Calculations on a gadolinium-for-carbon substitution in 3C-SiC (space group F-43m) (defect charge +3, Gd in a relaxed off-site position, scattering by free carriers excluded) with HSE06 (partly with r2SCAN force constants) + T-matrix and Boltzmann transport (remark: the same calculation in r2SCAN missed its lab check on dopants that give free carriers; the defect's scattering is probably a little low; may not be converged in the phonon mesh; from a small supercell, whose images affect the defect strongly) yield a defect concentration at which κ_latt(300 K) is 10% below its defect-free value of 7e+17 per cm³ and a defect concentration at which κ_latt(300 K) is 50% below its defect-free value of 1.4e+19 per cm³.
With PBEsol (partly with r2SCAN force constants) + T-matrix and Boltzmann transport, we obtain for a selenium-for-oxygen substitution in B4 ZnO (charge state 0, orientational average) (remark: the same calculation in r2SCAN missed its lab check) a defect concentration at which κ_latt(300 K) is 10% below its defect-free value of 1.1e+19 per cm³ and a defect concentration at which κ_latt(300 K) is 50% below its defect-free value of 2.6e+20 per cm³.
Calculations on an antimony-for-phosphorus substitution in cubic AlP (electrically neutral) with HSE06 (partly with r2SCAN force constants) + T-matrix and Boltzmann transport (remark: the same calculation in r2SCAN missed its lab check) yield a defect concentration at which κ_latt(300 K) is 10% below its defect-free value of 2.8e+18 per cm³ and a defect concentration at which κ_latt(300 K) is 50% below its defect-free value of 6.6e+19 per cm³.
With r2SCAN + T-matrix and Boltzmann transport, we obtain for a gold-for-indium substitution in rhombohedral ZnInGaO4 (space group R3m) (ordered cell, q = +2, no phonon-electron scattering, isotropic average) (remark: this method missed its lab check on dopants that give free carriers; the defect's scattering is probably a little low; the change in the bonds probably reaches beyond the atoms calculated; the real, disordered material conducts heat much less well) a defect concentration at which κ_latt(300 K) is 10% below its defect-free value of 5.6e+19 per cm³.
Calculations on molybdenum at a substitutional site in diamond cubic Si (neutral charge state, spin magnetic moment 2 μB) with HSE06 (partly with r2SCAN force constants) + T-matrix and Boltzmann transport (remark: the same calculation in r2SCAN missed its lab check; leaves out scattering by the defect's spin or reorientation; from a small supercell, whose images affect the defect strongly) yield a defect concentration at which κ_latt(300 K) is 10% below its defect-free value of 2.9e+18 per cm³ and a defect concentration at which κ_latt(300 K) is 50% below its defect-free value of 6.4e+19 per cm³.
With PBEsol (partly with r2SCAN force constants) + T-matrix and Boltzmann transport, we obtain for a boron-for-gallium substitution in cubic GaSb (electrically neutral) (remark: the same calculation in r2SCAN missed its lab check; the host's gap nearly or wholly closes in this functional) a defect concentration at which κ_latt(300 K) is 10% below its defect-free value of 2e+19 per cm³ and a defect concentration at which κ_latt(300 K) is 50% below its defect-free value of 3.2e+20 per cm³.
Calculations on a zinc-for-beryllium substitution in wurtzite BeO (space group P63mc) (charge state 0, orientational average) with HSE06 (partly with r2SCAN force constants) + T-matrix and Boltzmann transport (remark: the same calculation in r2SCAN missed its lab check) yield a defect concentration at which κ_latt(300 K) is 10% below its defect-free value of 6.7e+18 per cm³ and a defect concentration at which κ_latt(300 K) is 50% below its defect-free value of 8.7e+19 per cm³.
With HSE06 (partly with r2SCAN force constants) + T-matrix and Boltzmann transport, we obtain for yttrium at a substitutional site in diamond-cubic Ge (defect charge -1, Y in a relaxed off-site position, scattering by free carriers excluded) (remark: the same calculation in r2SCAN missed its lab check on dopants that give free carriers; from a small supercell, whose images affect the defect strongly; rough, as an atom is too loosely held to be harmonic) a defect concentration at which κ_latt(300 K) is 10% below its defect-free value of 2.1e+18 per cm³ and a defect concentration at which κ_latt(300 K) is 50% below its defect-free value of 4.2e+19 per cm³.
Calculations on a magnesium-for-tin substitution in rutile SnO2 (space group P42/mnm) (charge state -2, free-carrier scattering neglected, directionally averaged) with HSE06 (partly with r2SCAN force constants) + T-matrix and Boltzmann transport (remark: the same calculation in r2SCAN missed its lab check on dopants that give free carriers; the defect's scattering is probably a little low) yield a defect concentration at which κ_latt(300 K) is 10% below its defect-free value of 4e+19 per cm³ and a defect concentration at which κ_latt(300 K) is 50% below its defect-free value of 5.8e+20 per cm³.
With r2SCAN + T-matrix and Boltzmann transport, we obtain for a nitrogen interstitial defect in zincblende GaAs (defects of charge -1, ignoring scattering from mobile carriers) (remark: this method missed its lab check on dopants that give free carriers; the defect's scattering is probably a little low; rough, as an atom is too loosely held to be harmonic) a defect concentration at which κ_latt(300 K) is 10% below its defect-free value of 3e+18 per cm³ and a defect concentration at which κ_latt(300 K) is 50% below its defect-free value of 6.4e+19 per cm³.
With PBEsol (partly with r2SCAN force constants) + T-matrix and Boltzmann transport, we obtain for a magnesium-for-aluminum substitution in zincblende AlSb (defects of charge -1, ignoring scattering from mobile carriers) (remark: the same calculation in r2SCAN missed its lab check on dopants that give free carriers; the defect's scattering is probably a little low) a defect concentration at which κ_latt(300 K) is 10% below its defect-free value of 1.4e+19 per cm³ and a defect concentration at which κ_latt(300 K) is 50% below its defect-free value of 2.3e+20 per cm³.
Calculations on a sodium-for-hafnium substitution in monoclinic HfO2 (space group P21/c) (charge state -3, free-carrier scattering neglected, directionally averaged) with r2SCAN + T-matrix and Boltzmann transport (remark: this method missed its lab check on dopants that give free carriers; the defect's scattering is probably a little low; the host's anharmonic force constants fit less well than usual) yield a defect concentration at which κ_latt(300 K) is 10% below its defect-free value of 3.9e+19 per cm³ and a defect concentration at which κ_latt(300 K) is 50% below its defect-free value of 5.6e+20 per cm³.
Calculations on a zinc-for-gallium substitution in zincblende GaP (space group F-43m) (defects of charge -1, ignoring scattering from mobile carriers) with HSE06 (partly with r2SCAN force constants) + T-matrix and Boltzmann transport (remark: the same calculation in r2SCAN missed its lab check on dopants that give free carriers; the defect's scattering is probably a little low) yield a defect concentration at which κ_latt(300 K) is 10% below its defect-free value of 5.5e+19 per cm³ and a defect concentration at which κ_latt(300 K) is 50% below its defect-free value of 8.8e+20 per cm³.
Calculations on interstitial Mg in zinc-blende AlAs (space group F-43m) (charge +2, no free-carrier scattering) with r2SCAN + T-matrix and Boltzmann transport (remark: this method missed its lab check on dopants that give free carriers; the defect's scattering is probably a little low) yield a defect concentration at which κ_latt(300 K) is 10% below its defect-free value of 6.7e+18 per cm³ and a defect concentration at which κ_latt(300 K) is 50% below its defect-free value of 1.1e+20 per cm³.
With r2SCAN + T-matrix and Boltzmann transport, we obtain for a fluorine-for-arsenic substitution in cubic BAs (-1 charge state, 1 unpaired spin, F displaced from the lattice site on relaxation, without phonon-carrier scattering) (remark: this method missed its lab check on dopants that give free carriers; leaves out scattering by the defect's spin or reorientation) a defect concentration at which κ_latt(300 K) is 10% below its defect-free value of 3.1e+17 per cm³ and a defect concentration at which κ_latt(300 K) is 50% below its defect-free value of 3.2e+18 per cm³.
Calculations on a hydrogen interstitial defect in c-BN (uncharged, spin magnetic moment 1 μB) with HSE06 (partly with r2SCAN force constants) + T-matrix and Boltzmann transport (remark: the same calculation in r2SCAN missed its lab check; leaves out scattering by the defect's spin or reorientation; from a small supercell, whose images affect the defect strongly) yield a defect concentration at which κ_latt(300 K) is 10% below its defect-free value of 1.3e+19 per cm³ and a defect concentration at which κ_latt(300 K) is 50% below its defect-free value of 2.3e+20 per cm³.
Calculations on a lithium-for-aluminum substitution in wurtzite AlN (space group P63mc) (charge state -2, free-carrier scattering neglected, directionally averaged) with PBEsol (partly with r2SCAN force constants) + T-matrix and Boltzmann transport (remark: the same calculation in r2SCAN missed its lab check on dopants that give free carriers; the defect's scattering is probably a little low) yield a defect concentration at which κ_latt(300 K) is 10% below its defect-free value of 1.6e+19 per cm³ and a defect concentration at which κ_latt(300 K) is 50% below its defect-free value of 2.1e+20 per cm³.
With HSE06 (partly with r2SCAN force constants) + T-matrix and Boltzmann transport, we obtain for a zirconium-for-indium substitution in cubic In2O3 (In site with C2 symmetry, charge state +1, free-carrier scattering neglected) (remark: the same calculation in r2SCAN missed its lab check on dopants that give free carriers; the defect's scattering is probably a little low) a defect concentration at which κ_latt(300 K) is 10% below its defect-free value of 5.7e+20 per cm³.
Calculations on Zn on Al's site in alpha-Al2O3 (space group R-3c) (charge -1, no free-carrier scattering, averaged over directions) with PBEsol (partly with r2SCAN force constants) + T-matrix and Boltzmann transport (remark: the same calculation in r2SCAN missed its lab check on dopants that give free carriers; the defect's scattering is probably a little low) yield a defect concentration at which κ_latt(300 K) is 10% below its defect-free value of 3.8e+19 per cm³ and a defect concentration at which κ_latt(300 K) is 50% below its defect-free value of 7.8e+20 per cm³.
Calculations on nitrogen at a substitutional site in cubic diamond (C) (defects of charge -1, ignoring scattering from mobile carriers) with HSE06 (partly with r2SCAN force constants) + T-matrix and Boltzmann transport (remark: the same calculation in r2SCAN missed its lab check on dopants that give free carriers; from a small supercell, whose images affect the defect strongly) yield a defect concentration at which κ_latt(300 K) is 10% below its defect-free value of 3.3e+18 per cm³ and a defect concentration at which κ_latt(300 K) is 50% below its defect-free value of 5.2e+19 per cm³.
With r2SCAN + T-matrix and Boltzmann transport, we obtain for H on N's site in wurtzite GaN (space group P63mc) (neutral, H relaxed off the site, like an interstitial beside a vacancy, averaged over directions) (remark: this method missed its lab check) a defect concentration at which κ_latt(300 K) is 10% below its defect-free value of 3e+18 per cm³ and a defect concentration at which κ_latt(300 K) is 50% below its defect-free value of 4.1e+19 per cm³.
Calculations on a magnesium-for-zinc substitution in sphalerite ZnSe (electrically neutral) with r2SCAN + T-matrix and Boltzmann transport (remark: this method missed its lab check) yield a defect concentration at which κ_latt(300 K) is 10% below its defect-free value of 1.2e+20 per cm³.
With r2SCAN + T-matrix and Boltzmann transport, we obtain for the Zr vacancy in monoclinic ZrO2 (charge state -4, free-carrier scattering neglected, directionally averaged) (remark: this method missed its lab check on dopants that give free carriers; the defect's scattering is probably a little low; the change in the bonds probably reaches beyond the atoms calculated; the host's anharmonic force constants fit less well than usual; a lower structure may have been missed; this charge state may not be the stable one) a defect concentration at which κ_latt(300 K) is 10% below its defect-free value of 1.7e+19 per cm³ and a defect concentration at which κ_latt(300 K) is 50% below its defect-free value of 2.5e+20 per cm³.
Calculations on a zinc-for-gallium substitution in monoclinic Ga2O3 (defect of charge -1 on a tetrahedral Ga site, directional average, phonon scattering by free carriers not included) with r2SCAN + T-matrix and Boltzmann transport (remark: this method missed its lab check on dopants that give free carriers; the defect's scattering is probably a little low) yield a defect concentration at which κ_latt(300 K) is 10% below its defect-free value of 2.1e+20 per cm³.
With r2SCAN + T-matrix and Boltzmann transport, we obtain for a gallium-for-germanium substitution in zincblende GeSi (ordered model, q = -1, without phonon-carrier scattering) (remark: this method missed its lab check on dopants that give free carriers; the real, disordered material conducts heat much less well) a defect concentration at which κ_latt(300 K) is 10% below its defect-free value of 1e+20 per cm³.
Calculations on a tellurium-for-phosphorus substitution in zincblende InP (space group F-43m) (defects of charge +1, ignoring scattering from mobile carriers) with PBEsol (partly with r2SCAN force constants) + T-matrix and Boltzmann transport (remark: the same calculation in r2SCAN missed its lab check on dopants that give free carriers; the defect's scattering is probably a little low) yield a defect concentration at which κ_latt(300 K) is 10% below its defect-free value of 1.9e+18 per cm³ and a defect concentration at which κ_latt(300 K) is 50% below its defect-free value of 5.5e+19 per cm³.
Calculations on Ta on Si's site in β-Si3N4 (space group P63/m) (charge +1, no free-carrier scattering, averaged over directions) with HSE06 (partly with r2SCAN force constants) + T-matrix and Boltzmann transport (remark: the same calculation in r2SCAN missed its lab check on dopants that give free carriers; the defect's scattering is probably a little low; this method makes the pure crystal's conductivity far too high; a defect's relative effect may be much too large) yield a defect concentration at which κ_latt(300 K) is 10% below its defect-free value of 1.5e+18 per cm³ and a defect concentration at which κ_latt(300 K) is 50% below its defect-free value of 2.8e+19 per cm³.
Calculations on interstitial Li in zinc-blende BP (space group F-43m) (charge +1, no free-carrier scattering) with HSE06 (partly with r2SCAN force constants) + T-matrix and Boltzmann transport (remark: the same calculation in r2SCAN missed its lab check on dopants that give free carriers) yield a defect concentration at which κ_latt(300 K) is 10% below its defect-free value of 2.9e+19 per cm³ and a defect concentration at which κ_latt(300 K) is 50% below its defect-free value of 5.4e+20 per cm³.
Calculations on a germanium-for-arsenic substitution in zincblende InAs (space group F-43m) (defects of charge -1, ignoring scattering from mobile carriers) with PBEsol (partly with r2SCAN force constants) + T-matrix and Boltzmann transport (remark: the same calculation in r2SCAN missed its lab check on dopants that give free carriers; the defect's scattering is probably a little low; the change in the bonds probably reaches beyond the atoms calculated; the host's gap nearly or wholly closes in this functional) yield a defect concentration at which κ_latt(300 K) is 10% below its defect-free value of 7.7e+19 per cm³.